Ta5Re2Pd (P4/mmm), (112) surface
functional: r2SCAN
E_vac − EF: 4.7 eV

Hf₅N₁₀Zr₄ (P6₃/mmc), (0001) surface
functional: r2SCAN
E_vac − EF: 5.8 eV

GeTiV (P4/nmm), (112) surface
functional: r2SCAN
E_vac − EF: 4.1 eV

BiSc₂Se (R-3m), (10-14) surface
functional: r2SCAN
E_vac − EF: 3.5 eV

La2Au (Pnma), (012) surface
functional: PBEsol
E_vac − EF: 2.8 eV

Ta₃Te₆Zn (P6₃22), (0001) surface
functional: r2SCAN
E_vac − EF: 4.4 eV

Al₄PtRu₃ (Pmmm), (112) surface
functional: r2SCAN
E_vac − EF: 4.8 eV

Sc2Co3Si5 (C2/c), (20-1) surface
functional: r2SCAN
E_vac − EF: 4.3 eV